At the r2SCAN+rVV10 level, a C atom (in C4H10Ga; bonded to 3 H and C; one of 2 alike) of reacted GaEt3 (split into C4H10Ga (on O) and C2H5 (on Si)) on dehydrated amorphous SiO2 with strained, exposed Si sites and 1.4 free OH/nm² (θ = 0.69 nm⁻²) (remark: one small patch, and a learned potential made the glass; the surface is metastable, as it has a lower form; other products may be lower) shows a C–H bond length of 1.09 angstrom, an interatomic distance between bonded C atoms of 1.53 angstrom and a vertical distance above the highest heavy atom of the adsorbate-free surface of 1.6 angstrom.